Simulation summary

| Compound | Case | Theory | Remark | log10 kf(200 °C) in s⁻¹ | log10 kf(300 °C) in s⁻¹ | log10 kf(400 °C) in s⁻¹ | Base-10 logarithm of the per-site reverse rate constant in s⁻¹ at 300 °C and unit coverages | log10 of the reactive sticking probability at 300 °C, assuming no blocking by the layer |
|---|---|---|---|---|---|---|---|---|
| reaction SiH3CH3* → CH3* + SiH3* on Si-terminated tetragonal MoSi2(112) precovered with 2.4 (CH3)3CN per nm² | 1.65 nm² surface supercell | harmonic transition-state theory on rev-vdW-DF2 | this method missed its lab check on clean surfaces' barriers; a structure isn't fully relaxed; the barrier may be too low, as DFT didn't follow the whole path | -6.5 | -3.2 | -0.8 | -4.4 | -15.7 |